At the r2SCAN meta-GGA level, the Be2Y2O5/4H-SiC insulator-semiconductor interface (remark: a learned potential made the glass) shows an insulator density of 4.35 g/cm³ and an insulator's optical permittivity of 3.49.
According to r2SCAN+rVV10, AlGaN2 (010) [wurtzite (10-10)] covered by Ta2AlC (0001) has a shortest distance across of 2.06 Å and an interface dipole of 0.804 eV.
At the r2SCAN+rVV10 with HSE06 band edges level, P63/mmc NiSb(0001) on P63mc CdBr2(0001) [4H polytype] (remark: this method failed a lab check: a barrier's change between two metals on one substrate) shows an electron barrier of 0.120 eV and a hole barrier of 3.77 eV.
According to r2SCAN+rVV10, Fm-3m Ag(111) on P-3m1 MgBr2(0001) (remark: this method failed a lab check: work of separation) has a work of separation of 0.313 J/m².
At the r2SCAN meta-GGA level, the (001) surface of Cd3GeO5 (space group P21) shows a surface energy of 0.95 J/m².
At the r2SCAN+rVV10 level, Rh(111) on ZnWO4(010) (wolframite structure) shows a spacing of 2.00 Å.
At the HSE06 + spin-orbit coupling level, the junction between In0.375Ga0.625As0.125Sb0.875 and In0.5Al0.1875Ga0.3125As0.5Sb0.5 (substrate: GaSb(001)) shows an electron barrier from the first layer into the second of -0.102 eV, a hole barrier from the first layer into the second of 0.346 eV, a calculated first layer's gap of 0.300 eV and a calculated second layer's gap of 0.544 eV.
According to r2SCAN with HSE06 band edges, the BeTe (110)/Ti3SiC2 interface (remark: this method failed a lab check: a barrier's change between two contacts on one III–V crystal; this method failed a lab check: a barrier's change between two nitrides or other such compounds on Si or Ge) has an electron barrier of 1.70 eV and a hole barrier of 0.705 eV.